First-principles data

Within HSE06 on r²SCAN geometries, the intrinsic stacking fault on (111) in SiC in F-43m (with 2×10²⁰ free holes per cm³) (remark: not checked against measurements) is found to have a planar fault energy of 4.1 mJ/m².